Task: estimate the r2SCAN+U result for AgZnCrF6 in No. 163.
Answer: average volume per atom 14 Å3/atom